Formula & Space group & System & Theory & Remark & Result \\
\hline
Al₂Ge₂O₇ & P2₁/m, monoclinic & Sb at the Ge position (site 1 of 2), 1 in every 8 substituted & HSE06 & - & ΔE_sub 2.94 eV \\
paramontroseite vanadium dioxide(100) slab & - & d_slab = 9.3 Å & PBEsol & - & surface energy σ 0.50 J m⁻² \\
Pt₂Ni(001) slab & I4/mmm, tetragonal & d_slab = 5.5 Å & HSE06 & doubtful: it includes the strain energy of another functional's geometry & surface energy σ 1.62 J m⁻² \\
AgBS₂ & - & (001) film, thickness t ≈ 9 Å (ordered-cell indices) & r2SCAN & - & CBM depth below vacuum 4.15 eV \\
CaSc₄Zn₅(101) slab & P4/mmm, tetragonal & d_slab = 6.6 Å & r2SCAN+D3(BJ) & - & E_vac − EF 3.43 eV \\
In₂Ga₂AlAs₅(100) slab & I-4m2, tetragonal & d_slab = 4.1 Å & r2SCAN & - & VBM depth below vacuum 5.38 eV \\
Cr₃Fe(0001) slab & R-3m, rhombohedral & d_slab = 5.6 Å & PBEsol & doubtful & surface energy σ 3.50 J m⁻² \\
SrZrGe₂O₇ & C2, monoclinic & Cl at the O position (site 3 of 4), 1 in every 21 substituted & HSE06 & - & calculated largest gap near EF 2.966 eV; calculated E_gap (HOMO-LUMO) 1.794 eV; net spin magnetisation per cell 1 μB; maximum site-projected spin moment 0.149 μB \\
rubidium manganese trichloride & P4/mbm, tetragonal & - & r2SCAN & not the ground state & total magnetic moment per atom 1.00 μB per atom \\
monoclinic gallium telluride & C2/m, monoclinic & In at the Te position (site 3 of 3), 1 in every 18 substituted & r2SCAN+D3(BJ) & - & cell parameter a 17.38 angstrom; cell length b 4.149 angstrom; lattice parameter c 10.36 angstrom; average bond length at the dopant site (3 nearest neighbors) 2.688 angstrom; change in cell volume per atom -1.949 % \\
W2CoRuCu3Ni & C2/m & - & GAM & - & total magnetic moment per atom 0.27 μB per atom \\
Sn₅C₃Ge₂ & P3m1, trigonal & - & r2SCAN & - & near-Fermi-level density of states (DOS, window half-width ≈ 0.4 eV) 0.189 states/eV per atom \\
PbZnTe2 & P3m1 & sheet, 2 layers & r2SCAN+D3(BJ) & doubtful & VBM depth below vacuum 5.37 eV \\
HfTi2N2 & Immm & (100) surface, 7.7 Å film & PBEsol & - & surface energy σ 3.16 J m⁻² \\
Ta3W4 & I4/mmm & (101) surface, 9.5 Å film & r2SCAN & - & surface energy σ 3.79 J m⁻² \\
ScMn₂Ga₄ & I4/mmm, tetragonal & - & MACE-MPA-0 (machine-learned potential) & - & lowest ω_opt(Γ) (< 0 if imaginary) 88.07 cm⁻¹ \\
La₄Ag₂As₄SO & Cm, monoclinic & - & r2SCAN0 & - & calculated Eg 1.40 eV \\
TiAgIn & C2/m & (100) surface, 14.3 Å film & r2SCAN & - & mean nearest-neighbour distance 2.856 angstrom; film thickness measured between the outermost atomic centers 12.33 angstrom; separation of the closest pair of atoms 2.789 angstrom \\
Pb₂Sn₂Se₃Te & Amm2, orthorhombic & - & HISS & - & hole conductivity effective mass (directional harmonic mean) 0.116 m_0 \\
WC-type tantalum nitride & - & Zn at the Ta position, 1 in every 18 substituted & PBEsol & - & near-Fermi-level density of states (DOS, window half-width ≈ 0.4 eV) 0.212 states/eV per atom \\
Hf₂Ti₂SnS₁₀ & C2/m, monoclinic & - & HSE06+D3(BJ) & doubtful & electron band mass 0.66 m_0 \\
Au₈Al & I4/mmm, tetragonal & - & PET-OMAD-S (machine-learned potential) & - & formation energy from the elements -0.12 eV/atom \\
Ba4Ca8Al3Pb & Cm & - & HSE06 & doubtful: it includes the strain energy of another functional's geometry & energy of mixing ΔE_mix (reference states: BaCa₂Al and BaCa₂Pb, both in space group Cmcm) 3.118 meV per atom \\
Fe₅Ni₆Ge & - & (001) film, thickness t ≈ 10 Å (ordered-cell indices) & GAM & - & E_vac − EF 4.32 eV \\